DFT results

Task: estimate the r2SCAN meta-GGA result for the (100) face of CsNaPd₄Si₄ (cesium sodium palladium silicide) [Amm2, #38].
Answer: surface energy 0.30 J/m²

Q: What does DFT (PBE) give for the (100) face of Y-Rh compound Y₂Rh [I4/mcm, #140]?
A: The surface energy is 0.94 J/m².

Task: estimate the r2SCAN+D4 result for the (102) face of CuKrI [P4/nmm, #129].
Answer: surface energy 0.12 J/m²

Task: estimate the r2SCAN meta-GGA result for the (10-11) surface of CaCuAs [P63/mmc] (remark: may be polar).
Answer: surface energy 1.18 J/m²

Task: estimate the r2SCAN+rVV10 result for the (210) face of La₃SnC (lanthanum tin carbide) [Pm3̄m, #221].
Answer: surface energy 1.09 J/m²

Task: estimate the r2SCAN meta-GGA result for the (010) surface of CeOs2RhB2 [Cmmm].
Answer: surface energy 2.18 J/m²

Q: What does r2SCAN meta-GGA give for the (101) face of AcGaSi (actinium gallium silicide) [I4₁md, #109]?
A: The surface energy is 1.06 J/m².

Task: estimate the r2SCAN meta-GGA result for the (101) face of CaAc₂PtGe₂ (calcium actinium platinum germanide) [Pnma, #62].
Answer: surface energy 0.59 J/m²

Q: What does r2SCAN meta-GGA give for the (210) surface of CaScRh2 [Fm-3m]?
A: The surface energy is 1.52 J/m².

Q: What does r2SCAN meta-GGA give for the (111) surface of Li2PdO3 [C2/m] (remark: may be polar)?
A: The surface energy is 1.51 J/m².

Q: What does r2SCAN meta-GGA give for the (100) face of DyScS₃ (dysprosium scandium sulfide) [Pnma, #62]?
A: The surface energy is 0.86 J/m².

Q: What does r2SCAN meta-GGA give for the (010) face of ScPS [Cmcm, #63]?
A: The surface energy is 0.39 J/m².

Task: estimate the r2SCAN meta-GGA result for the (110) surface of LaLuMg2 [Fm-3m].
Answer: surface energy 0.97 J/m²

Q: What does r2SCAN meta-GGA give for the (001) face of Th-Rh compound Th₃Rh [Pnma, #62]?
A: The surface energy is 1.18 J/m².

Task: estimate the r2SCAN meta-GGA result for the (0001) face of Ba-Pd-Al compound BaPdAl [P6₃/mmc, #194].
Answer: surface energy 0.79 J/m²

Q: What does r2SCAN meta-GGA give for the (010) face of CsBaRh₄Ge₄ (cesium barium rhodium germanide) [Cmmm, #65] (another cut of the same face)?
A: The surface energy is 0.70 J/m².

Q: What does r2SCAN+rVV10 give for the (0001) face of Ga₂O₃ (gallium oxide) [P3̄m1, #164]?
A: The surface energy is 0.23 J/m².

Task: estimate the r2SCAN+rVV10 result for the (201) face of La-Ir compound LaIr [P4/mmm, #123] (remark: perhaps lowered by a distortion).
Answer: surface energy 1.15 J/m²

Q: What does r2SCAN meta-GGA give for the (134̄1) face of KNi₁₂B₆ (potassium nickel boride) [R3̄m, #166] (spin-restricted)?
A: The surface energy is 2.05 J/m².

Task: estimate the r2SCAN+rVV10 result for the (010) face of Na₃Ca₂TaO₆ (sodium calcium tantalum oxide) [Fddd, #70].
Answer: surface energy 0.94 J/m²

Q: What does r2SCAN meta-GGA give for the (101̄1) face of WB₄ (tungsten boride) [P6₃/mmc, #194]?
A: The surface energy is 3.05 J/m².

Task: estimate the r2SCAN meta-GGA result for the (101̄0) face of Zr-Mo-Ga compound Zr₃Mo₂Ga₄ [P6₃/mcm, #193].
Answer: surface energy 1.72 J/m²

Task: estimate the r2SCAN+rVV10 result for the (103) surface of LiBa2I5 [I4/mcm] (remark: perhaps lowered by a distortion).
Answer: surface energy 0.25 J/m²

Task: estimate the r2SCAN+rVV10 result for the (100) face of Li-Lu-Ru compound LiLu₂Ru [Fm3̄m, #225] (another cut of the same face).
Answer: surface energy 1.63 J/m²

Task: estimate the r2SCAN+rVV10 result for the (100) surface of MgMo2S7 [P-421m].
Answer: surface energy 0.29 J/m²

Task: estimate the r2SCAN+rVV10 result for the (111) face of inverse perovskite La₃InO.
Answer: surface energy 1.18 J/m²

Q: What does r2SCAN+rVV10 give for the (103) face of Ac₂PoO₂ [I4/mmm, #139]?
A: The surface energy is 0.79 J/m².

Q: What does r2SCAN meta-GGA give for the (10-12) surface of Pt6Sn2P [P-62m]?
A: The surface energy is 0.70 J/m².

Q: What does r2SCAN meta-GGA give for the (101̄1) face of Cs-Au-Sn compound CsAu₂Sn₂ [P3̄m1, #164] (remark: perhaps lowered by a distortion)?
A: The surface energy is 0.38 J/m².

Task: estimate the DFT (PBE) result for the (111) face of Ni-Be compound Ni₃Be [Pm3̄m, #221] (spin-restricted).
Answer: surface energy 1.90 J/m²

Task: estimate the r2SCAN+rVV10 result for the (010) face of Ba-Pt compound BaPt [Cmcm, #63].
Answer: surface energy 0.53 J/m²

Q: What does r2SCAN+rVV10 give for the (112̄0) face of CaAlSiH [P3m1, #156]?
A: The surface energy is 1.14 J/m².